A surface Zr atom (bonded to 6 O, and to N of the adsorbate; 1.4 Å below the adsorbate-free surface's top heavy atom; one of 2 alike) beside intact adsorbed Hf(NEtMe)4 on monoclinic ZrO2(-111) hydroxylated to 4.5 bridged OH groups/nm² (surface concentration Γ = 0.75 nm⁻²) was studied in HSE06 ΔSCF on r²SCAN+rVV10 geometries (remark: its lab check passed, but had no case like this; its calibration, in a metal, may not carry over; at best metastable, as a reacted form is lower; a bond of the surface opens; less sure for a transition metal in a compound), where its core-level Zr 3d5/2 binding energy (from the vacuum level of the adsorbate-free surface, calibrated to one measured line) equals 186.14 eV.